| compound | symmetry | case | functional | remark | result |
|---|---|---|---|---|---|
| Cr-segregated Cu(111)/Ru(0001) coincidence interface | - | lowest-energy site, 1 solute per 0.72 nm², 13:12 coincidence of surface cells, 16.1° rotation, Ru strained -2.7% and -2.7% | DFT-r2SCAN | an idealized interface, with no sites tried inside the Ru | shortest Cr-Cu distance from the solute 2.46 angstrom; shortest Cr-Ru distance from the solute 2.50 angstrom; QTAIM charge of the Cr solute 0.78 e; μ_Hirshfeld(Cr solute) 3.10 μ_B; site volume of the Cr solute from Voronoi tessellation 12.6 Å3 |
| the aqueous cleavage of the Si-H bond of SiF3-H by F⁻ with NH4⁺ | - | 3 further explicit waters, etchant at 1 mol/L, its parts already together, an alternative to the lowest path found, associative path | r2SCAN-D4/SMD//B3LYP-D4 | this method missed its lab check; rough, as a constrained structure stands in for a saddle | Gibbs free energy of activation ΔG‡ at 25 °C for the greatest climb from the reactants or any previously reached minimum 55.4 kJ/mol |
| silicon–silicon bond cleavage of Si(OH)3–SiH2CH3 by HF2⁻ in water, modelling carbon-doped silicon | - | extra explicit waters: 3, etchant: 1 M, mechanism: associative | r2SCAN-D4/SMD//B3LYP-D4 | this method missed its lab check | Gibbs free energy of activation ΔG‡ at 25 °C for the greatest climb from the reactants or any previously reached minimum 81.9 kJ/mol; per-bond log10 TST rate (rate in s⁻¹) for 1 M etchant at T = 25 °C -1.6 |
| reaction AlH3(N(CH3)3)* → AlH2(N(CH3)3)* + H* on Al-terminated γ-TiAl(110) precovered with 6.6 I per nm² | - | lateral cell area: 1.37 nm² | harmonic transition-state theory on optB88-vdW//rev-vdW-DF2 | the same calculation in rev-vdW-DF2 missed its lab check on clean surfaces' barriers; the layer rearranges into a higher form than its reference, and a lower one may exist; it may split as it lands; the surface itself rearranges; may include a further rebuilding of the surface; no saddle was found on the path; may be too fast, as any rise to the separated fragments isn't counted | log10(kf/s⁻¹) at 200 °C 12.7; log10(kf/s⁻¹) at 300 °C 12.8; log10(kf/s⁻¹) at 400 °C 12.8 |
| O/Hf(0001) (single adatom) | - | - | transition-state theory on RPBE with PBEsol's prefactor | the same calculation in r2SCAN+rVV10 missed its lab check on barriers; the program warned about an electronic state; the slab's magnetism may be an artefact | surface-diffusion hop rate per path, lowest-barrier direction, 25 °C 0.59 s⁻¹; surface-diffusion hop rate per path, lowest-barrier direction, 100 °C 260 s⁻¹; surface-diffusion hop rate per path, lowest-barrier direction, 250 °C 270000 s⁻¹; surface-diffusion hop rate per path, lowest-barrier direction, 400 °C 1.3e+07 s⁻¹ |
| (10-14)-oriented NiCl2 surface | - | ligand transfer Cl* + Sn(acac)2 → acac* + SnCl(acac), which hands acac to a top Ni atom (originally bonded to 5 Cl), A = 1.44 nm² per surface cell | ωB97M-V//r2SCAN+rVV10 | r2SCAN+rVV10 missed its lab check on barriers; a higher saddle may lie on the way; a lower path may exist; crowded by its periodic images; no saddle was found; the barrier may be largely the molecule's release from another site | largest cumulative energy rise from any state to a later one on the reaction and desorption pathway 1.37 eV |
| Si-Ge bond-breaking step in wet etching of SiGe (modeled by the SiF3-Ge(SiH3)3 cluster) by liquid water | - | neat H₂O, associative path, 3 added explicit H₂O | ωB97M-V/SMD//B3LYP-D4 | this method missed its lab check | electronic energy of the reactant complex relative to the isolated reactants -27.7 kJ/mol; relative electronic energy of TS1 (Si–O formation and H transfer, separated reactants set to zero) 8.9 kJ/mol; electronic energy change from the separated reactants to the first intermediate (adduct) -47.9 kJ/mol; ΔE(TS2, Si–Ge cleavage) relative to separated reactants 2.3 kJ/mol; electronic energy change from the isolated reactants to the second intermediate (bond cleaved, center bearing a new group) -7.4 kJ/mol; electronic energy of the third transition state (hydrogen transfer) with respect to the separated reactants -1.1 kJ/mol |
| layered hexagonal (held flat) AlN with Ca on 16.7% of the cation sites and Hf on 16.7% of the cation sites | - | clamped to the wurtzite phase's (0001) plane at -1% biaxial strain, one quasi-random Al32Ca8Hf8N48 cell | r2SCAN+rVV10 | not checked against measurements | a-axis length 3.265 angstrom; c 4.713 angstrom |
| amorphous Ga-Zn mixed oxide with a molar Ga-to-Zn ratio of 5:1 | - | O atom (neighbours Ga at 1.83 Å (which has 4 O), Ga at 1.87 Å (5 O), Ga at 1.88 Å (4 O)), defect-free, melt-quenched sample 4 | DFT-r2SCAN | not checked against measurements; a learned potential made the glass | O 1s binding energy shift without final-state effects, relative to the O average in the defect-free film 0.28 eV |
| an O vacancy near the interface of Al2O3 on As-terminated In0.5Ga0.5As(001) | - | 3.6 Å into the amorphous Al2O3 from interface 2, the lower As-terminated (001) face of In0.5Ga0.5As against Al2O3, at a site bonded to 3 Al | HISS | one site in one model; one charge is only metastable; includes a wider rearrangement of the stack; a lower structure may be missing; the same calculation in HSE06 missed its lab check | E(+2/+1) − EV, with EV of In0.5Ga0.5As 1.94 eV |
| α-AlF3(01-12) with one extra AlF3 formula unit | - | reaction Al(CF3COO)* + F* + CF3COOH(g) → Al(CF3COO)2* + HF(g) at the added Al atom (originally bonded to 5 F), A = 1.92 nm² per surface cell | RPBE//r2SCAN+rVV10 | not checked against measurements; a state may be metastable | reaction energy of the ligand's uptake 0.04 eV |
| bond-breaking step SiH3SiH* → SiH3* + SiH* on the Mo/Si-terminated (110) slab of tetragonal MoSi2 | - | - | harmonic transition-state theory on optB88-vdW//rev-vdW-DF2 | the same calculation in rev-vdW-DF2 missed its lab check on barriers | log10(kf/s⁻¹) at 200 °C 6.8; log10(kf/s⁻¹) at 300 °C 7.9; log10(kf/s⁻¹) at 400 °C 8.7; log10 of the reverse rate coefficient in s⁻¹ per surface site at 300 °C, for unit coverages of the reacting species 8.4 |
| InSb (F-43m) with C on 1.56% of the In sites (2.3×10²⁰ cm⁻³) | - | periodic array of neutral dopants, at the undoped r2SCAN+rVV10 lattice, no spin-orbit coupling | TASK on r2SCAN geometries | not checked against measurements; the conduction band edge is ill-defined | energy of the lowest split conduction-band-edge level in the doped crystal relative to the undoped edge -0.527 eV; spectral weight (split conduction band edge, lowest level) 44 %; ΔEC on doping, 2nd-lowest sublevel of the split edge 0.305 eV; spectral weight of the second-lowest sublevel of the split CBM 52 % |
| 4H-SiC | P63mc | titanium–carbon complex (Ti_{Si}–C_{Si}), 4H polytype, charge -1, spin 1/2, on the quasi-cubic site of Si and the quasi-cubic site of Si, about C1 symmetry, nucleus: C with 4 C at 1.60 to 1.68 Å, part of the defect, 3.1 Å from the atom with the most spin | r2SCAN on HSE06 geometries | - | Voronoi spin population of the atom 0.034 electrons |
| MoSe2(bottom)/WSe2(middle)/MoSe2(top) trilayer in AbA CaC AcA registry | - | registry given bottom first, anions in caps, strained to a shared lattice constant a | rev-vdW-DF2 | not checked against measurements; sensitive to the choice of valence shells | binding energy per interface between layers 22.72 meV/Å² |
| H/Ru(0001) (1 ML, fcc hollow) | - | C atom (in C12H31MoN4, which has no bond to the surface; bonded to 3 H and N; C-N 1.45 Å) of reacted Mo(NtBu)2(NMe2)2 (turned into C12H31MoN4 (with H from the slab, with no bond to the surface)), coverage = 0.63/nm2 | RPBE ΔSCF on r2SCAN+rVV10 geometries | not checked against measurements; other products may be lower; a charge-transfer final state, so the main line may lie higher | core-level C 1s binding-energy shift (relative to C bonded to 3 H and N in gaseous Mo(NtBu)2(NMe2)2, after adding the adsorbate-free surface's work function) 0.08 eV |